gaseous SiH2(SiMe3), name: dihydrido(trimethylsilyl)silicon by ωB97X-D3(BJ) -> Hirshfeld charge on the central Si atom 0.09 e, Hirshfeld charge on each lone H on the central Si -0.08 e, Hirshfeld charge on the trimethylsilyl ligand 0.06 e, Hirshfeld spin population on the central Si atom 0.81, Hirshfeld spin population on each lone H on the central Si 0.04, Hirshfeld spin population on the trimethylsilyl ligand 0.12
gaseous Si(NHSiMe3), name: (trimethylsilylamido)silicon by ωB97X-D3(BJ) -> Hirshfeld charge on the central Si atom 0.08 e, Hirshfeld charge on the trimethylsilylamido ligand -0.08 e, Hirshfeld spin population on the central Si atom 0.86, Hirshfeld spin population on the trimethylsilylamido ligand 0.14